Calculated properties

When ZnGa12O19 (space group R-3) is calculated with r2SCAN meta-GGA, the bulk modulus K is 189 GPa.

We ran Boltzmann equation in PET-MAD, on a structure that the potential relaxed and DFT didn't on the ruthenium beryllium silicide RuBeSi (space group P3212, no. 153) (temperature: 300) and found that its κ_C/(κ_P + κ_C) at room temperature (phonon BTE, ML potential) is 1.22 %, its proportion of heat-carrying phonon scattering due to 4-phonon interactions at room temperature (Peierls-Boltzmann equation, machine-learning force field) is 2.6 %, its phonon MFP at 50% of cumulative κ_L at room temperature from the Boltzmann transport equation with an MLIP is 51.0 nm, its phonon thermal conductivity along a at room temperature from the BTE with MLIP force constants is 16.11 W/(m K), its MLIP-BTE κ_l ∥ b at room temperature is 16.11 W/(m K) and its lattice thermal conductivity κ_L in the c direction at room temperature from the phonon BTE with a machine learning interatomic potential is 17.48 W/(m K).

We ran r2SCAN+U on the calcium cobalt oxide CaCo5O10 (space group P1, no. 1) and found that its total magnetic moment per atom is 0.1 Bohr magnetons per atom.

We ran HSE06 hybrid DFT on La3Ga5O12 (space group Pm) and found that its total magnetic moment per atom is 0.0 Bohr magnetons per atom.